DFT results

1. magnesium fluosilicate (space group P312): DD-r2SCANH bandgap difference (lowest direct − fundamental, DD-r2SCANH) 0.18 eV